Simulation summary

According to SG4, cubic perovskite SrSnO₃ (biaxially strained by +1.5% in the (111) plane) has a harmonic average of the effective mass of holes over crystal directions of 0.998 m_0, an energy difference ΔE with respect to the unstrained lattice of 5.068 meV per atom and a mean in-plane stress σ_∥ (positive = tensile) of 4.202 GPa.